DFT results

compound; space group; system; method; remark; average electron effective mass [m_0]
ScPb2NbO6; Pmm2; -0.8% uniaxial strain along [010]; DFT (PBEsol); doubtful; 0.87
Janus SnSSe; P3m1; +3.6% uniaxial strain along [11-20], other dimensions held; PBEsol+D3; -; 0.30
AlB3N4; #44; -; PBE+D3(BJ); -; 0.67
YGa2N3; #164; on the lattice of YSc2N3; r²SCAN+rVV10; -; 0.28
Li2NbBiO6; #146; -; DFT (PBE); -; 0.63
SiGe; R3m; -; r2SCAN meta-GGA; -; 0.27
PbCaSn2O6; #123; -; rev-vdW-DF2; -; 0.22
SrZnTe2; #156; at 0.5 GPa; DFT-LDA; -; 0.09
ordered Mg0.5Zn0.5Se; #115; +1% biaxial strain in the (100) plane, other dimensions held; LAK; -; 0.19
Al7P2As5; R3m; -0.5% biaxial strain in the (0001) plane; DFT-LDA; doubtful; 0.36
Al2PAs; R3m; -; DFT (PBEsol); -; 0.33
LaYIn2O6; P3m1; at 9 GPa; DFT (PBEsol); -; 0.33
ScCu2InO4; C2/m; +2% biaxial strain in the (010) plane; r2SCAN meta-GGA; -; 0.51
Te6O11Br2; #63; +3% shear strain between [001] and [010]; r2SCAN meta-GGA; -; 0.96
Na2GeO3; #36; -3% biaxial strain in the (001) plane; DFT (PBEsol); -; 0.42
Li2TiMoO6; R-3; -; DFT-LDA; -; 0.52